Mg$_2$ZnS$_3$ (space group Cc) was studied in r2SCAN meta-GGA, where its E(VB) − E(VB−1) equals 0.00 eV.